{"compound": "Li2SeI6", "space_group": "R-3", "system": "sheet, 3 layers", "method": "HSE06+D3", "conduction band minimum below the vacuum level [eV]": 4.40}
{"compound": "ZnCN2 (zinc cyanamide)", "space_group": "I-42d, tetragonal", "system": "(110) surface, d_slab = 9.3 Å", "method": "r²SCAN", "conduction band minimum below the vacuum level [eV]": 2.74}
{"compound": "KNaO5SmTa", "space_group": "P4/nmm, tetragonal", "system": "(100) surface, d_slab = 5.7 Å", "method": "r²SCAN", "conduction band minimum below the vacuum level [eV]": 3.16}
{"compound": "InNOZn", "space_group": "Pmc2_1, orthorhombic", "system": "(010) surface, d_slab = 17.4 Å", "method": "r²SCAN+D4", "conduction band minimum below the vacuum level [eV]": 5.28}
{"compound": "At4MgSn", "space_group": "C2/m, monoclinic", "system": "freestanding sheet, 1L", "method": "MGGAC", "conduction band minimum below the vacuum level [eV]": 3.11}
{"compound": "Pb2SnS2Se", "space_group": "P-3m1", "system": "(11-20) surface, 8.4 Å film", "method": "BEEF-vdW", "conduction band minimum below the vacuum level [eV]": 3.61}
{"compound": "ZnInPS", "space_group": "R3m", "system": "(11-20) surface, 12.0 Å film", "method": "HISS", "conduction band minimum below the vacuum level [eV]": 3.57}
{"compound": "BaTeO4 (barium tellurate)", "space_group": "P2_1/c, monoclinic", "system": "(001) surface, d_slab = 20.3 Å", "method": "PBEsol", "conduction band minimum below the vacuum level [eV]": 3.03}
{"compound": "CGe3Si2", "space_group": "P3m1, trigonal", "system": "(11-20) surface, d_slab = 9.2 Å", "method": "GAM", "conduction band minimum below the vacuum level [eV]": 4.31}
{"compound": "ordered Mg0.2Hg0.8Se", "space_group": "I-4m2, tetragonal", "system": "(100) surface, d_slab = 8.7 Å", "method": "HSE06", "conduction band minimum below the vacuum level [eV]": 4.46}
{"compound": "CsAu2P", "space_group": "Cmcm", "system": "(010) surface, 14.4 Å film", "method": "r²SCAN", "conduction band minimum below the vacuum level [eV]": 2.02}
{"compound": "Sc2S3 (scandium(III) sulfide)", "space_group": "R-3c, rhombohedral", "system": "(10-10) surface, d_slab = 7.4 Å", "method": "vdW-DF-cx", "conduction band minimum below the vacuum level [eV]": 4.64}